Simulation summary

4H-silicon carbide [P6_3mc], nitrogen interstitial defect (N(i)), 4H structure, spin-1/2 center with net charge 0 and roughly Cs symmetry by HSE06 => total net spin on carbon atoms 0.81 electrons, total net spin on nitrogen atoms 0.07 electrons, total net spin on silicon atoms 0.11 electrons